Calculated properties

At the HSE level, mercury indium aluminum chloride (Hg2InAlCl4) (space group Cm) shows a computed lowest direct band-gap energy E_dir of 1.398 eV and a directionally averaged hole effective mass (harmonic mean) of 0.164 mₑ. According to mTASK, C4Si (space group R3m) (-1.2% uniaxial strain along [0001]) has a computed lowest direct band-gap energy E_dir of 4.019 eV.